Calculations on InGaSe2 [P63mc] with GW (G₀W₀@PBE) yield a calculated minimum vertical band gap of 1.117 eV.